Simulation summary

hexagonal Al11InO17 (P63/mmc) was studied in hybrid DFT (HSE06), where its energy of formation equals -3.01 eV per atom.
monoclinic Al10Si2O19 (Pm) was studied in r2SCAN+rVV10, where its energy of formation equals -3.22 eV per atom.
triclinic GaSrSbO5 (P-1) was studied in DFT (r2SCAN), where its energy of formation equals -2.27 eV per atom.
Within DFT (r2SCAN), cubic Ru2TaY (Fm-3m) is found to have an energy of formation of -0.37 eV per atom.
orthorhombic AuLa2 (Pnma) was studied in DFT (r2SCAN), where its energy of formation equals -0.63 eV per atom.
Within DFT (r2SCAN), tetragonal GaIr2CaSi (P4/nmm) is found to have an energy of formation of -0.90 eV per atom.
monoclinic Ga4Tb3Pr2 (P21/c) was studied in r2SCAN+rVV10, where its energy of formation equals -0.68 eV per atom.
Within DFT (r2SCAN), tetragonal Ru3Si (P4/mmm) is found to have an energy of formation of -0.25 eV per atom.
Within DFT (PBEsol), Y2AuSn (Amm2) is found to have an energy of formation of -0.85 eV per atom.
tetragonal Ca2SiB2O7 (P-421m) was studied in r2SCANh, where its energy of formation equals -3.10 eV per atom.
triclinic Ag5Cl7 (P-1) was studied in r2SCAN+rVV10, where its energy of formation equals -0.65 eV per atom.
Within DFT (r2SCAN), tetragonal Ga4RhNi3 (P4/mmm) is found to have an energy of formation of -0.43 eV per atom.
cubic ZnRh2O4 (zinc rhodium oxide) (Fd-3m) was studied in r2SCAN+rVV10, where its energy of formation equals -1.18 eV per atom.
tetragonal PbCaTe2 (P4/mmm) was studied in DFT (r2SCAN), where its energy of formation equals -1.21 eV per atom.
Within DFT (r2SCAN), ScZr3N4 (R-3m) is found to have an energy of formation of -2.02 eV per atom.
rhombohedral Y3N2 (R-3m) was studied in optB86b-vdW, where its energy of formation equals -1.51 eV per atom.
Within DFT (r2SCAN), Tm2CdIn5 (Pbam) is found to have an energy of formation of -0.47 eV per atom.
Within DFT (r2SCAN), tetragonal TaTiCrO6 (P42nm) is found to have an energy of formation of -3.00 eV per atom.
InTeS (P21/c) was studied in r2SCAN+rVV10, where its energy of formation equals -0.49 eV per atom.
Within DFT (r2SCAN), tetragonal Pt5MgSi (P4/mmm) is found to have an energy of formation of -0.70 eV per atom.
Within DFT (r2SCAN), monoclinic BaN3Cl (P21/m) is found to have an energy of formation of -1.08 eV per atom.
Within DFT (r2SCAN), trigonal CdLi2O2 (P-3m1) is found to have an energy of formation of -1.69 eV per atom.
Within r2SCAN+rVV10, orthorhombic CsAlCl4 (cesium tetrachloroaluminate) (Pnma) is found to have an energy of formation of -2.14 eV per atom.
Within DFT (r2SCAN), Ta2MoOs (Fm-3m) is found to have an energy of formation of -0.46 eV per atom.
Within DFT (r2SCAN), tetragonal TbB2C2 (P4/mbm) is found to have an energy of formation of -0.55 eV per atom.
Within r2SCAN+rVV10, Sc3Bi2Te (C2/m) is found to have an energy of formation of -1.02 eV per atom.
ThGe2 (Cmcm) was studied in DFT (r2SCAN), where its energy of formation equals -0.65 eV per atom.
Within DFT (r2SCAN), orthorhombic AlYC (Cmcm) is found to have an energy of formation of -0.33 eV per atom.
SrZnB2O5 (C2) was studied in hybrid DFT (HSE06), where its energy of formation equals -2.51 eV per atom.
chalcopyrite BeGeN2 was studied in DFT (r2SCAN), where its energy of formation equals -0.76 eV per atom.
orthorhombic TaYB4 (Pbam) (non-spin-polarized) was studied in DFT (r2SCAN), where its energy of formation equals -0.69 eV per atom.
garnet-type calcium scandium germanate was studied in DFT (r2SCAN), where its energy of formation equals -2.93 eV per atom.